{"compound": "W2S3Te", "space_group": "Pmn21", "system": "sheet, 2 layers", "method": "PBE+D3(BJ)", "energy of cleavage [J/m²]": 0.7}
{"compound": "alpha-SnO", "system": "isolated sheet, 2 monolayers", "method": "r²SCAN+rVV10", "energy of cleavage [J/m²]": 0.5}